DFT results

Task: estimate the DFT-LDA result for Ru2Pt(001) surface [#71] (16.5 Å film).
Answer: E_vac − EF 4.41 eV

Q: What does PBE+D3 give for hcp Cu(0001) surface (4.1 Å film)?
A: The electronic density of states near the Fermi level (within about 0.2 eV) is 0.301 states/eV per atom.

Q: What does PET-OMat-S (machine-learned potential) give for AlBAs2 [#115] (remark: doubtful: the cell and its end members may not have kept one structure)?
A: The alloy formation enthalpy from the F-43m parent compounds BAs and AlAs is 204.0 meV/atom.

Q: What does PET-OMat-S (machine-learned potential) give for FeCoPtNi [#25]?
A: The atomic volume is 12.4 Å³ per atom.

Task: estimate the GGA-PBE result for Ga2NAs(11-20) surface [#156] (5.4 Å film).
Answer: electron affinity χ 4.56 eV

Task: estimate the GGA-PBEsol result for a (010)-oriented surface of sinoite (Si2N2O) (8.3 Å film).
Answer: electron affinity χ 3.62 eV

Q: What does rev-vdW-DF2 give for a 2D form of AuTlI4 [#14] (2 layers)?
A: The electron affinity χ is 5.70 eV.

Q: What does HSE03 give for the (11-20) surface of ZnSiN2 [R3m] (9.2 Å film)?
A: The electron affinity χ is 3.91 eV.

Task: estimate the PBE+D3(BJ) result for molybdenite (MoS2) [#194] (under +1% of biaxial strain in the (0001) plane).
Answer: length of lattice vector a 3.179 Å and c-axis lattice parameter 12.03 Å
In experiments on unstrained MoS2 (molybdenite type (C7), P63/mmc), a = 3.16, c = 12.32 Å.

Q: What does GGA-PBEsol give for In2Ga2As3Sb [#25]?
A: The enthalpy of formation is -0.19 eV per atom.

Task: estimate the HSE06@PBE result for SiGeO4(100) surface [#4] (13.0 Å film).
Answer: ionization energy 8.23 eV

Task: estimate the GGA-PBE result for the Ge_{Sb} defect (site 1 of 5) in In4Al2AsSb5 [#156] (1 in 15).
Answer: length of lattice vector a 4.513 Å, c-axis lattice parameter 22.25 Å, average distance from the impurity site to the 4 nearest atoms 2.584 Å and atomic volume change ΔΩ/Ω0 -1.395 %